At the PBEsol on r²SCAN+rVV10 geometries level, a Pca2_1 ZrO2 (011) slab in vacuum (8 cation layers) (P ∥ c, 3 × (O → NH) per face, 38 Å² cell) (remark: not checked against measurements) shows a parent-crystal ΔE vs. bulk monoclinic (P21/c) of 52.3 meV per cation.